Computed values

Crystal & Space group & Theory & Result \\
\hline
Y$_2$HfSi$_2$ & P4/mbm, tetragonal & r²SCAN & smallest silicon–silicon separation d$_{min}$ 2.50 Å; shortest Hf–Si bond length 2.86 Å; shortest Y–Si bond length 2.94 Å \\
VAsO$_4$ & Pnna, orthorhombic & r²SCAN & density ρ 4.40 g cm⁻³ \\
Cr$_2$CoNi$_9$ & P4/mmm, tetragonal & r²SCAN & net spin moment 1.0 μB/atom \\
VCrMnAl & F$\bar{4}$3m, cubic & r²SCAN & modulus of rigidity (G) 116 GPa; elastic modulus 269 GPa; Poisson's ratio σ 0.16; density ρ 5.86 g cm⁻³; bulk modulus 132 GPa; universal anisotropy index A^U 0.13 \\
Hf2ZrTaCo8 & R3m & r²SCAN & intraband plasma frequency 2.57 eV; v$_F$,rms 2.30 ×10⁵ m/s; product of electrical resistivity ρ and carrier mean free path λ 18.5 ×10⁻¹⁶ Ω m²; minimum unscreened plasma frequency 2.21 eV; ħω_p (max) 2.73 eV; product of bulk resistivity and mean free path (ρ$_{0λ}$) along the optimal axis 16.3 ×10⁻¹⁶ Ω m² \\
K$_3$SrPu$_2$O$_9$ & Cm, monoclinic & r2SCAN shifted to the HSE06 gap & refractive index at 589 nm for light polarized at 32° to a 2.12; n$_b$(589 nm) 2.19; refractive index at 589 nm at 32° to the c axis 2.20 \\
Tl$_2$WF$_7$ & Cc, monoclinic & r2SCAN+U & distance to the convex hull 0.0 meV/atom; density ρ 7.18 g cm⁻³ \\
Hg$_2$CrPaO$_6$ & R$\bar{3}$, rhombohedral & r2SCAN+U & shortest Cr–O bond length 2.00 Å; shortest Pa–O bond length 2.19 Å; shortest Hg–O bond length 2.22 Å \\
BiMgF$_6$ & R$\bar{3}$, rhombohedral & r²SCAN & dE_g/dP 14.3 meV/GPa; computed slope of E$_g$ versus the natural logarithm of volume -0.26 eV; computed dE_g^dir/d ln V -0.96 eV; d(log moment)/d(log volume) -0.01; bulk modulus 18.4 GPa \\
Nb$_3$P$_2$ & Pnma, orthorhombic & r²SCAN & E$_f$ -1.0 eV atom⁻¹ \\
Y6As3P2Te & C2/m & r²SCAN & width of the hyperbolic region 0.00 eV; ⟨ε$_2$^inter⟩ (800–2500 nm) 0.67 \\
Sr$_2$CaUAs$_4$ & P2/m, monoclinic & r2SCAN+rVV10 & D(E$_F$) with spin-orbit interaction 0.26 per eV per atom \\